Computed values

PBEsol run on Ga5PAs4 [R3m], (11-20) surface, 6.0 Å film finished: surface energy per unit area = 0.8 J/m^2
r2SCAN run on ordered PbTe0.5S0.5(110) [P4/mmm, tetragonal], 9.4 Å thick (remark: doubtful: it includes the strain energy of another functional's geometry) finished: surface energy per unit area = 0.2 J/m^2